DFT results

Q: What does PBE give for CrFeCo4Ge2 (R-3m) (on the lattice of CrFeRh4Ge2)?
A: The max. atomic spin moment m$_s$ is 2.913 μ_B.

Task: estimate the PBEsol result for HfVO$_4$ (#113) (spins alternating (100) planes).
Answer: max. atomic spin moment m$_s$ 0.571 μ_B and total energy referenced to the ferromagnetically initialised calculation 130.6 meV per V atom